## β-ZrF4(100) surface, top Zr atom (originally bonded to 6 F) carrying 4 CH3 (the surface has 4 F fewer), 1.54 nm² surface cell
r²SCAN+rVV10 results
atomic charge of Zr from Bader analysis: 2.42 e
overall QTAIM (Bader) charge of the ligands: -1.94 e
distance the Zr atom is displaced outwards: 0.50 Å
minimum Zr-surface bond length: 2.18 Å
number of remaining Zr–surface bonds: 3

## β-ZrF4(-111), top Zr atom (originally bonded to 6 F) carrying 3 CH3 (the surface has 3 F fewer), 1.80 nm² cell
r²SCAN+rVV10 results
atomic charge of Zr from Bader analysis: 2.51 e
overall QTAIM (Bader) charge of the ligands: -1.43 e
distance the Zr atom is displaced outwards: 0.34 Å
minimum Zr-surface bond length: 2.08 Å
number of remaining Zr–surface bonds: 4